Computed values

HISS run on Cl_i in amorphous InGaZnO4 with a low mass density of 5.24 g/cm³, relative to ½Cl2 with EF at the conduction band minimum, for a site whose q = -1 configuration is chloride, Cl bridging Zn at 2.40 Å and In at 2.66 Å (remark: a learned potential made the glass; not checked against measurements; one site in one model) finished: formation energy of the defect in the -1 charge state = -1.99 eV
rev-vdW-DF2//r2SCAN+rVV10 run on acetylacetone (enol) adsorbed on α-quartz SiO2(0001) with 9.7 geminal silanols per nm², coverage 0.70 per nm², intact (remark: the same calculation in r2SCAN+rVV10 missed its lab check) finished: E_slab+ads − E_slab − E_ads,free = -0.60 eV